crystal & case & theory & remark & energy above the monoclinic bulk (space group P21/c), with H₂O referenced to the free molecule at 0 K [meV per cation] \\
\hline
free-standing (100) slab of nonpolar orthorhombic (Pbcn) ZrO₂ with 6 cation layers & top and bottom surfaces each with 1 H₂O added per 29 Å², Miller indices of the 5.0 × 5.6 × 5.2 Å cell & r2SCAN+rVV10 & not checked against measurements; the Pbcn crystal isn't quite a minimum & 432.6 \\
free-standing (1̄11) slab of monoclinic (P21/c) Hf₀.₅Zr₀.₅O₂ with 2 cation layers & alternating Hf/Zr layers, coverage of 4 H₂O per 44 Å² surface cell on each side & r2SCAN on r2SCAN+rVV10 geometries & not checked against measurements & -286.9 \\
a free-standing (001) film of 6 cation layers cut from monoclinic (P21/c) HfO2 & with 3 H2O taken up on each face per 26 Å² cell & one-shot HSE06 on r2SCAN+rVV10 orbitals and geometries & not checked against measurements & -79.0 \\